First-principles data

| Formula | Space group | System | Method | Remark | Seebeck coefficient (1e+18 cm⁻³ doping, 900 K) [μV/K] | Seebeck coefficient (1e+19 cm⁻³ doping, 900 K) [μV/K] | Seebeck coefficient (1e+20 cm⁻³ doping, 900 K) [μV/K] | Seebeck coefficient (1e+21 cm⁻³ doping, 900 K) [μV/K] |
|---|---|---|---|---|---|---|---|---|
| Cu2ScInO4 | P-3m1, No. 164 | free holes | r²SCAN + spin-orbit coupling | The undoped crystal's own electrons and holes change the coefficient by 10 μV/K or more up to 10¹⁹ per cm³ at 900 K, and the second set's often at heavier doping and lower temperature too. Those values hang on the gap, and on giving electrons and holes the same relaxation time. r2SCAN usually makes a gap too narrow. HSE06 gives these bands a gap of 2.10 eV | 100 | 656 | 482 | 282 |